Computed values

a-GaZnO (Ga:Zn = 2:1), O atom (bonded to 2 Ga and 1 Zn; 2.65 Å from the defect) at interstitial H (charge +1; as a hydroxyl; nearest metals Ga at 2.4 Å, Zn at 2.5 Å, Ga at 2.6 Å, Ga at 3.0 Å and Ga at 3.1 Å) | DFT (r2SCAN) (remark: not checked against measurements; a learned potential made the glass; without the cell's charged background, about 0.2 eV higher per unit of positive charge; with the core hole its sign may differ) | initial-state oxygen 1s core-electron binding energy minus its mean value in the film without defects 0.22 eV | initial-state chemical shift of the O 1s XPS binding energy from the same atom's defect-free value 0.20 eV
amorphous Ga-Zn oxide (Ga:Zn = 1:5), O atom (bonded to 4 Zn; 3.08 Å from the defect) at an O vacancy (charge 0; the missing O was bonded to 1 Ga and 3 Zn; nearest metals Zn at 1.5 Å, Zn at 1.6 Å, Zn at 1.6 Å, Ga at 2.6 Å and Zn at 3.2 Å) | DFT (r2SCAN) (remark: not checked against measurements; a learned potential made the glass; with the core hole its sign may differ) | initial-state oxygen 1s core-electron binding energy minus its mean value in the film without defects -0.17 eV | initial-state chemical shift of the O 1s XPS binding energy from the same atom's defect-free value -0.08 eV